r²SCAN+rVV10 predicts that zinc-blende-type AlN alloyed with Li and Hf at cation fractions of 8.33% and 16.7%, respectively (zero stress, one Al36Hf8Li4N48 special quasirandom structure (SQS)) (remark: not checked against measurements) has a total energy difference with respect to the wurtzite phase of 125.8 meV per formula unit.
HSE06 on r²SCAN+rVV10 geometries gives zinc-blende-type AlN alloyed with B and Gd at cation fractions of 4.17% and 4.17%, respectively (zero stress, one Al44B2Gd2N48 special quasirandom structure (SQS)) (remark: not checked against measurements) a total energy difference with respect to the wurtzite phase of 58.5 meV per formula unit.